DFT results

Ag4O5W [#87], (001) plane strained biaxially by +2%, remaining dimensions unchanged; GAM; energy relative to the unstrained cell: 3.700 meV/atom; mean in-plane stress, positive in tension: 2.306 GPa
BaIr2BAs [I4mm], +3.6% shear strain between [110] and [001]; PET-OMAD-S (machine-learned potential); energy relative to the unstrained cell: 3.175 meV/atom; shear stress: 1.506 GPa
Mn4NbW [#164], +1% (0001) biaxial strain; r²SCAN+SOC; energy relative to the unstrained cell: 3.522 meV/atom; mean in-plane stress, positive in tension: 4.622 GPa
RbZn4As3 [P4/mmm], +1% biaxial strain in the (001) plane; MACE-MPA-0 (machine-learned potential); energy relative to the unstrained cell: 0.927 meV/atom; mean in-plane stress, positive in tension: 0.620 GPa
Al4CoRu3 [#139], +1.5% (110) biaxial strain; MACE-MPA-0 (machine-learned potential); energy relative to the unstrained cell: 7.050 meV/atom; mean in-plane stress, positive in tension: 5.614 GPa
Cu4Ge2HgS2Se6Zn [#8], +1.5% (001) biaxial strain; PBEsol; energy relative to the unstrained cell: 3.330 meV/atom; mean in-plane stress, positive in tension: 1.751 GPa
hexagonal Gd2O2S [P-3m1], +1.5% biaxial strain in the (11-20) plane; CHGNet 0.3.0 (machine-learned potential); energy relative to the unstrained cell: 3.199 meV/atom; mean in-plane stress, positive in tension: 1.879 GPa
NpNi2Si2 [I4/mmm], +2.25% biaxial strain in the (110) plane; SevenNet-0 (machine-learned potential); energy relative to the unstrained cell: 7.819 meV/atom; mean in-plane stress, positive in tension: 3.791 GPa
SrPbSn2O6 [I-42m], -1.5% biaxial strain in the (100) plane; PET-MAD-S 1.6 (machine-learned potential); energy relative to the unstrained cell: 5.978 meV/atom; mean in-plane stress, positive in tension: -4.856 GPa
stannite-type CuMn2InSe4 [I-42m], +0.5% uniaxial strain along [110]; MACE-MPA-0 (machine-learned potential); energy relative to the unstrained cell: 0.079 meV/atom; uniaxial stress, positive in tension: 0.194 GPa
potassium fluorogermanate [#164], (0001) plane strained biaxially by +2.4%, remaining dimensions unchanged; MACE-MPA-0 (machine-learned potential); energy relative to the unstrained cell: 3.075 meV/atom; mean in-plane stress, positive in tension: 1.263 GPa
LiNbO3-type zinc metatitanate [#161], [0001]–[1-100] shear strain: +2.25%; rigid-ion Morse (force field); energy relative to the unstrained cell: 1.517 meV/atom; shear stress: 2.131 GPa
Hg2S6SnZn3 [#1], uniaxial ε_[100] = -3.6%, ε_⊥ = 0; r2SCAN; energy relative to the unstrained cell: 9.161 meV/atom; uniaxial stress, positive in tension: -3.523 GPa
CoCu11 [#12], +3% (010) biaxial strain; PBEsol (remark: doubtful); energy relative to the unstrained cell: 17.18 meV/atom
As6BiK3Se12 [#147], uniaxial strain ε = -1% along [1-100]; PET-OMAD-S+D3(BJ) (machine-learned potential); energy relative to the unstrained cell: 0.355 meV/atom; uniaxial stress, positive in tension: -0.447 GPa
Ga2S2Te [#109], uniaxial strain ε = +0.5% along [100]; HSE06 (remark: doubtful: the cell may not be fully relaxed); energy relative to the unstrained cell: -0.002 meV/atom; uniaxial stress, positive in tension: 0.244 GPa